Calculated properties

Calculations on Ta4Ti5 (I4/mmm) with HSE06 yield a volume of 17.7 Å³/atom. Calculations on the Ti-Ag-Al compound Ti₃Ag₂Al (P4/mmm) with r²SCAN yield a volume of 16.5 Å³/atom.